First-principles data

Compound  System  Functional  Remark  Result
dried a-SiO2 with strained, exposed Si atoms and 1.4 free OH groups per nm²  N atom (bonded to C and N) of intact adsorbed 1,2,4-triazole, at a coverage of 0.69/nm²  r2SCAN on r2SCAN+rVV10 geometries  one small patch, and a learned potential made the glass; the surface is metastable, as it has a lower form; less sure, as electrons probably drifted into a level that the hole pulls down  Bader charge of N (with the core hole, counting its charge) -0.69 e; adsorbate's gain of Bader electrons with the core hole (which overstates the charge transfer) 0.14
β-Si3N4 (0001) with surface densities of 6.0 nm⁻² for NH2 and 6.0 nm⁻² for NH  N atom (in C6H23HfN6Ti; bonded to H, Ti and Hf; donating an H bond to N) of the adsorbed product of the step Hf-N-H* + Ti(NMe2)4 → Hf-N-Ti(NMe2)3* + HNMe2 (earlier: HfCl4 binds at N-H and loses Cl as HCl, then NH3 replaces the grafted group's Cl with NH2, releasing HCl (three times)), at a coverage of 0.67/nm²  r2SCAN on r2SCAN+rVV10 geometries  the product may have lower forms  Bader charge of N (ground state) -1.50 e; Bader charge of N (with the core hole, counting its charge) -1.33 e; adsorbate's gain of Bader electrons with the core hole (which overstates the charge transfer) 0.19
GaN  nitrogen antisite on the gallium site (N_Ga), defect charge of 0  r2SCAN meta-GGA  -  Bader charge of N (one atom 3.1 Å from the defect's centre) -1.62 e; Bader charge of Ga (mean over 3 atoms 3.4 Å from the defect's centre) 1.62 e